At the r2SCAN level, LiCaPb [P-6m2] shows a room-temperature resistivity of 53.6 μΩ-cm.

At the PBEsol level, MgZr3N [Pm-3m] shows a room-temperature resistivity of 27.8 μΩ-cm.

According to PBEsol, ScCuBe4 [Cmmm] has a room-temperature resistivity of 11.9 μΩ-cm.

According to r2SCAN, YbRu2As2 [I4/mmm] has a room-temperature resistivity of 16.9 μΩ-cm.

At the r2SCAN level, SrCo2Al9 [P6/mmm] shows a room-temperature resistivity of 12.2 μΩ-cm.

According to r2SCAN, LiPt3Sn2 [R-3m] has a room-temperature resistivity of 12.4 μΩ-cm.

Experiment gives Ta2N (hexagonal, P63/mmc) a resistivity of 263 μΩ cm. According to r2SCAN, tantalum heminitride [P-31m] has a room-temperature resistivity of 29.5 μΩ-cm.

According to r2SCAN, scandium monohydride [P4/nmm] has a room-temperature resistivity of 51.7 μΩ-cm.

At the PBEsol level, Hf3Zr3PdBi2 [P-62m] shows a room-temperature resistivity of 48.1 μΩ-cm.

At the r2SCAN level, RbPdP [P4/nmm] (remark: relaxed again to a c axis 7% longer than its try's) shows a room-temperature resistivity of 73.7 μΩ-cm.

According to PBEsol, Mg6RhCd2 [P-62m] has a room-temperature resistivity of 10.1 μΩ-cm.

At the r2SCAN level, LiScB2C2 [P-6m2] shows a room-temperature resistivity of 11.7 μΩ-cm.

At the PBEsol level, TiMoNi6 [P-6m2] shows a room-temperature resistivity of 22.4 μΩ-cm.

According to PBEsol, ScZrCd [I4mm] has a room-temperature resistivity of 39.4 μΩ-cm.

At the r2SCAN level, NaPd2 [Fd-3m] shows a room-temperature resistivity of 9.9 μΩ-cm.

At the PBEsol level, LiThSb [P4/nmm] shows a room-temperature resistivity of 52.1 μΩ-cm.

According to PBEsol, Y3InO [Pm-3m] has a room-temperature resistivity of 23.8 μΩ-cm.

According to r2SCAN, YRu3B2 [P6/mmm] has a room-temperature resistivity of 37.3 μΩ-cm.

At the r2SCAN level, Sc2OsPt [Fm-3m] shows a room-temperature resistivity of 4.8 μΩ-cm.

According to r2SCAN, Mg2Rh [I4/mmm] has a room-temperature resistivity of 6.1 μΩ-cm.

According to r2SCAN, Pd3Tl2Se2 [R-3m] has a room-temperature resistivity of 79.1 μΩ-cm.

According to r2SCAN, LiCa2Pd2 [Immm] has a room-temperature resistivity of 6.7 μΩ-cm.

At the r2SCAN level, LiOsAl2 [P4/mmm] shows a room-temperature resistivity of 16.4 μΩ-cm.

According to r2SCAN, CaSiH [Cmcm] has a room-temperature resistivity of 30.9 μΩ-cm.